{"compound": "Ca3La3Al2GaSi3", "space_group": "C2, monoclinic", "method": "r²SCAN", "mean Ga–neighbor distance (2 nearest neighbors) [Å]": 2.580, "mean Al–neighbor distance (2 nearest neighbors) [Å]": 2.564}
{"compound": "La6Al3Ga2Ge", "space_group": "C2, monoclinic", "method": "r²SCAN", "mean Ga–neighbor distance (2 nearest neighbors) [Å]": 2.623, "mean Ge–neighbor distance (2 nearest neighbors) [Å]": 2.619}